compound	space group	system	theory	result
CoTa3	No. 63	lattice parameters set to Ta3Rh values	HSE06	density of states within about 0.2 eV of the Fermi energy 0.698 states/eV per atom; spin polarisation of the electronic states near the Fermi level 12.41 %; maximum local spin moment 1.907 Bohr magnetons
Al2NiPt	No. 123	-	HSE06	density of states within about 0.2 eV of the Fermi energy 0.282 states/eV per atom; Fermi velocity averaged over the Fermi surface 9.968 10⁵ m/s; energy relative to the Fm-3m phase 34.84 meV atom⁻¹